| Compound | Symmetry | System | Functional | d_min(K–Te), q = +1 [Å] | K off-site displacement, q = +1 [Å] | d_min(K–Te), q = 0 [Å] | K off-site displacement, q = 0 [Å] | d_min(K–Te), q = -1 [Å] | K off-site displacement, q = -1 [Å] |
|---|---|---|---|---|---|---|---|---|---|
| ordered Mg0.75Cd0.25Te | P-43m | K_Cd defect, alloy with ordered site occupancies | DFT-HSE06 | 3.30 | 0.80 | 3.23 | 0.47 | 3.19 | 0.04 |